{"formula": "In1 N2 Sc2", "sg": "No. 59", "xc": "PET-MAD, harmonic, on a structure that the potential relaxed and DFT didn't", "minimum optical mode frequency at Γ from a machine-learning force field (MLFF, imaginary modes negative) [cm^-1]": 3, "ω_max(Γ) (MLIP, no LO-TO splitting) [cm^-1]": 618, "lowest cell-doubling zone-boundary phonon frequency (MLIP, imaginary modes shown as negative) [cm^-1]": 1, "frequency of the most unstable phonon mode with a machine-learned interatomic potential (negative, or 0 if all modes are stable) [cm^-1]": 0, "phonon ω_max (MLIP) [cm^-1]": 650, "first moment of the normalised phonon DOS from a machine-learned potential [cm^-1]": 315}